Calculations on ZrNb2C3 (Immm) with r²SCAN yield a surface energy of the easiest face's energetically favored termination at the upper limit of the C chemical potential of 1.59 J/m^2 and an electron work function for the energetically most favorable surface orientation and termination in the carbon-rich limit of 3.40 eV.